DFT results

r2SCAN on HSE06 geometries predicts that a Rh substitutional on Ga in GaN (charge 0, spin 1, about C3v symmetry, nucleus: Ga with 4 N at 1.94 to 1.96 Å, 3.22 Å from the atom with the most spin, mean of 3 alike) (remark: the isotropic part lacks core polarization; in a test radical the isotropic part was over 25% off the all-electron value) has an isotropic ⁶⁹Ga hyperfine coupling a of 21.2 MHz and an axial ⁶⁹Ga hyperfine coupling b (A∥ = a + 2b) of 1.42 MHz.